| crystal | symmetry | method | result |
|---|---|---|---|
| VCoP | Pnma | r²SCAN | largest on-site spin moment (sphere-integrated) 1.23 μB; min E(other magnetic orders) − min E(altermagnetic orders) -23 meV per magnetic atom |
| tetragonal Pd₁₅YSb₄ | P4/mmm | r²SCAN | plasma frequency ωp 3.06 eV; Fermi velocity vF (rms) 3.33 ×10⁵ m/s; ρλ 19.6 ×10⁻¹⁶ Ω m²; minimum plasma frequency 1.68 eV; ωp,max 3.56 eV; resistivity–mean free path product along the best axis 14.7 ×10⁻¹⁶ Ω m² |
| monoclinic In₃Ru₂La₃ | C2/m | r²SCAN | nearest-neighbour bond length d(La–Ru) 2.57 Å; nearest-neighbour bond length d(Ru–In) 2.74 Å; closest In–In contact distance 3.34 Å; nearest-neighbour bond length d(La–In) 3.34 Å |
| orthorhombic ordered MgIn₂.₅Ga₀.₅ | Cmcm | r²SCAN | CIELAB lightness L* 95; CIELAB red-green coordinate a* 0.00; CIELAB b* 0.00; C* (CIELAB color) 0.00 |
| monoclinic BiInAu | C2/m | r2SCAN+rVV10 | ε″ (interband, 0.5 eV) 97; ε″ (interband, 0.75 eV) 74; ε″ (interband, 1 eV) 51; ε″ (interband, 1.25 eV) 38; ε″ (interband, 1.5 eV) 39; ε″ (interband, 2 eV) 22 |
| orthorhombic SnHgCu₂Se₄ | Pmn2₁ | r2SCAN+rVV10 | principal EFG component Vzz at the Cu site -0.99 ×10²¹ V/m²; asymmetry parameter of the electric field gradient at Cu 0.86; magnitude of the Cu quadrupole coupling constant 5.24 MHz; maximum copper nuclear quadrupole resonance (NQR) frequency 2.93 MHz; principal EFG component Vzz at the Sn site 1.22 ×10²¹ V/m²; asymmetry parameter of the electric field gradient at Sn 0.65 |
| Y6Si5 | Ibam | r²SCAN | CIELAB lightness L* 74; CIELAB red-green coordinate a* 2; CIELAB b* -1; C* (CIELAB color) 2 |
| UCu2Ge2 | I4/mmm | r²SCAN | average QTAIM charge of U 1.52 e; average QTAIM charge of Cu -0.14 e; average QTAIM charge of Ge -0.62 e |
| tetragonal Zn₅Pd₄Co | P4/mmm | r²SCAN | volume per atom 13.5 Å3/atom |
| monoclinic AuPdTeO₆ | C2/c | HSE | calculated VBM–CBM gap 1.33 eV |
| RbPu3I8 | R-3m | r2SCAN+rVV10 | formation energy -1.44 eV/atom |
| KMnRhCl6 | P312 | r2SCAN+U+rVV10 | magnitude of the Cl quadrupole coupling constant 33.7 MHz; maximum chlorine nuclear quadrupole resonance (NQR) frequency 17.7 MHz |